Simulation summary

[DFT (r2SCAN)] LaNiGa2Al4 (space group P4/mmm): Re(ε) at 633 nm = 4.0, imaginary part of the dielectric constant at a wavelength of 633 nm = 20
[r2SCAN+rVV10] Sr2YHfAs4 (space group P2/m): Re(ε) at 633 nm = 4.3, imaginary part of the dielectric constant at a wavelength of 633 nm = 8.9
[DFT (r2SCAN)] TiNbMoCo (space group F-43m): Re(ε) at 633 nm = 10, imaginary part of the dielectric constant at a wavelength of 633 nm = 36
[DFT (r2SCAN)] RuRhInSn (space group Pmmm): Re(ε) at 633 nm = 2.5, imaginary part of the dielectric constant at a wavelength of 633 nm = 19